[r²SCAN] orthorhombic MgB₇ (magnesium heptaboride) in Imma: orientationally averaged clamped-ion permittivity = 8.60, average total dielectric constant (electronic + ionic) = 34.3, mean energy ⟨ħω⟩ of the polar phonon modes = 19 meV, average phonon energy = 80 meV
[HSE06+SOC] cristobalite-type boron arsenate in I4̄, holes in the valence band: peak relaxation-time-normalized power factor at room temperature = 33 ×10¹⁰ W/(m K² s), peak relaxation-time-normalized power factor at 600 K = 48 ×10¹⁰ W/(m K² s), peak relaxation-time-normalized power factor at 900 K = 45 ×10¹⁰ W/(m K² s)